Formula & Symmetry & System & Method & Remark & Result \\
\hline
MoCo₆Al & No. 187 & neutral cobalt-site vacancy (site 2 of 2), 24 atoms/cell & r2SCAN meta-GGA & - & density of states within about 0.4 eV of the Fermi level 0.947 states/eV per atom; spin polarisation near the Fermi level -41.80 %; net spin moment of the cell 19.58 μB; largest spin moment on one atom 1.631 μB \\
Y₂In₃ & No. 43 & - & r2SCAN meta-GGA & - & density of states within about 0.4 eV of the Fermi level 0.658 states/eV per atom \\
YZr2Ga9 & P4/mmm & neutral C interstitial, 24-atom cell & BEEF-vdW & - & density of states within about 0.4 eV of the Fermi level 0.377 states/eV per atom \\
Hf2TiCu4Si4 & C2/m & neutral Cu vacancy, 33-atom cell & r2SCAN+rVV10 & - & density of states within about 0.4 eV of the Fermi level 0.405 states/eV per atom \\
Cu2GeTe3 & P1 & neutral Te-on-Ge antisite (site 3 of 4), 24-atom cell & r2SCAN meta-GGA & - & density of states within about 0.4 eV of the Fermi level 0.362 states/eV per atom \\
ordered Hf₀.₅Ti₀.₅Cr₂ & No. 216 & neutral antisite hafnium on the chromium sublattice, 24 atoms/cell & WC & - & density of states within about 0.4 eV of the Fermi level 0.805 states/eV per atom \\
Hf₄Zr₂CN₅ & No. 12 & - & GGA-PBEsol & - & density of states within about 0.4 eV of the Fermi level 0.290 states/eV per atom \\
La₃PdAl₃Si₂ & No. 157 & tin at the silicon position, substituted fraction x = 1/12 & optB86b-vdW & - & density of states within about 0.4 eV of the Fermi level 0.495 states/eV per atom \\
MgLaSn & No. 157 & neutral tin-site vacancy (next to 3 La and 6 Mg), 27 atoms/cell & r2SCAN meta-GGA & - & density of states within about 0.4 eV of the Fermi level 0.710 states/eV per atom \\
Zr₅Pt₃ & No. 115 & - & GGA-PBEsol & - & density of states within about 0.4 eV of the Fermi level 0.794 states/eV per atom \\
Hf₃SnSe₆Te₂ & - & arsenic at the tellurium position (next to 3 Hf) in a sheet, substituted fraction x = 1/6 & r2SCAN meta-GGA & - & density of states within about 0.4 eV of the Fermi level 0.178 states/eV per atom \\
VMnIr₂ & No. 123 & neutral manganese-site vacancy, 32 atoms/cell & GGA-PBEsol & - & density of states within about 0.4 eV of the Fermi level 0.878 states/eV per atom; spin polarisation near the Fermi level -22.65 %; net spin moment of the cell 10.12 μB; largest spin moment on one atom 2.102 μB \\
PtNi₄CuAl₆ & No. 99 & neutral nickel-site vacancy (site 2 of 4), 24 atoms/cell & r2SCAN meta-GGA & - & density of states within about 0.4 eV of the Fermi level 0.342 states/eV per atom \\
FeNiSe₄ & No. 12 & manganese at the nickel position, substituted fraction x = 1/6 & rVV10 & - & density of states within about 0.4 eV of the Fermi level 0.728 states/eV per atom; spin polarisation near the Fermi level -40.62 %; net spin moment of the cell 11.11 μB; largest spin moment on one atom 2.755 μB \\
Mn2FeCo & Pmm2 & Re substituting for Mn (next to 2 Co, 4 Fe and 6 Mn), 1 in 16 & r2SCAN meta-GGA & - & density of states within about 0.4 eV of the Fermi level 1.144 states/eV per atom \\
Zr₈N₂O & No. 12 & neutral nitrogen-site vacancy, 33 atoms/cell & BEEF-vdW & - & density of states within about 0.4 eV of the Fermi level 0.726 states/eV per atom \\
ScSnO2 & R-3m & neutral Sn vacancy, 28-atom cell & GGA-PBEsol & - & density of states within about 0.4 eV of the Fermi level 0.104 states/eV per atom \\
LaNiGe & P4/nmm & - & DFT-LDA & - & density of states within about 0.4 eV of the Fermi level 0.871 states/eV per atom \\
Zr₂TiC & No. 187 & nitrogen at the carbon position, substituted fraction x = 1/8 & HSE06 hybrid DFT & doubtful: the average over energy may be far from the value at the Fermi level itself, and can even change the other way & density of states within about 0.4 eV of the Fermi level 0.541 states/eV per atom \\
Ti₄GeN₃ & No. 194 & tin at the germanium position, x_Sn = 16.7% & r2SCAN+SOC & - & density of states within about 0.4 eV of the Fermi level 0.451 states/eV per atom \\
TiAl3-type Pd₃In & No. 139 & nickel at the palladium position (site 1 of 2), substituted fraction x = 1/24 & r2SCAN+rVV10 & - & density of states within about 0.4 eV of the Fermi level 0.536 states/eV per atom \\
Ru₉Zn₇Sb₈ & No. 225 & - & OFR2 & - & density of states within about 0.4 eV of the Fermi level 0.636 states/eV per atom \\
Y₈GaGe₃Te₄ & No. 166 & neutral antisite tellurium on the yttrium sublattice (next to 3 Ge and 3 Te), 32 atoms/cell & HSE06 hybrid DFT & - & density of states within about 0.4 eV of the Fermi level 0.292 states/eV per atom \\
Sc₂Ni₁₂P₇ & No. 174 & tantalum at the scandium position (15-fold site), substituted fraction x = 1/4 & HSE06 hybrid DFT & - & density of states within about 0.4 eV of the Fermi level 0.304 states/eV per atom \\